Calculated properties

With r2SCAN+rVV10, we obtain for a two-dimensional (2D) nanosheet of MoSTe (space group P6₃mc) (2 layers) a calculated band gap of 0.00 eV.

With PBE, we obtain for CaLaCu₄Ge₄ (space group C2/m) a formation energy of -0.47 eV per atom.

Calculations on a (100) film of BaHCl (about 9 Å thick, with Ca for the outermost Ba) with HSE06@PBE yield a calculated smallest direct gap of 5.272 eV.

With PBE, we obtain for the (100) surface of ScTaRu2Si2 (space group Pmn21) (4.0 Å film) a work function of 3.95 eV.

With PBE, we obtain for the (100) surface of RbTlO (space group P4/nmm) (10.2 Å film) an ionization energy of 3.35 eV.

Calculations on a neutral vacant S site in rock-salt MgS (space group Fm3̄m) (32-atom cell, Mg-rich) with r²SCAN yield a formation energy of 1.45 eV.

Calculations on MgZnGe2O6 (space group R3) with PBE yield a bulk modulus of 162 GPa.

Calculations on ordered Al₀.₅Ga₀.₅Sb (space group P4̄m2) with PBE yield an elastic Debye temperature of 265.5 K.